Within r²SCAN+rVV10, a neutral Ta interstitial in Ta2O5 [Cm] (42-atom cell, Ta-rich) (remark: doubtful: it includes the strain energy of another functional's geometry) is found to have a formation energy of 2.18 eV.
Within PBEsol, the Va$_{\mathrm{Ti}}^{0}$ defect in C$_{2}$TiZr [R-3m] (28-atom supercell, referenced to the pure elements) is found to have a formation energy of 9.29 eV.
A neutral Zn vacancy in K3ZnH5 [I4/mcm] (36-atom cell, from the pure elements) was studied in AM05 (remark: doubtful: it includes the strain energy of another functional's geometry), where its formation energy equals 3.15 eV.
Within r²SCAN, the O$_{\mathrm{i}}^{0}$ defect in CHf$_{5}$N$_{4}$ [R-3m] (30-atom supercell, referenced to the pure elements) (remark: doubtful) is found to have a formation energy of -1.02 eV.
The Pt$_{\mathrm{Si}}^{0}$ defect (next to 6 Ni, 1 Pt and 6 Si) in Ni$_{3}$PtSi$_{4}$ [R3] (32-atom supercell, referenced to the pure elements) was studied in r²SCAN, where its formation energy equals -2.20 eV.
The Va$_{\mathrm{Sn}}^{0}$ defect in Ge$_{7}$Sn [P3m1] (32-atom supercell at +3% equibiaxial strain parallel to (0001), Sn-rich growth conditions) was studied in PBEsol, where its formation energy equals 2.18 eV.
Within MACE-MPA-0+D3(BJ) (machine-learned potential), a neutral Al vacancy (site 2 of 2) in InAl2As3 [P3m1] (24-atom cell, from the pure elements) is found to have a formation energy of 2.48 eV.
Within PET-OMat-S (machine-learned potential), a neutral Ca-on-Mg antisite in CaMgO4 [P21/c] (24-atom cell, from the pure elements) is found to have a formation energy of -0.47 eV.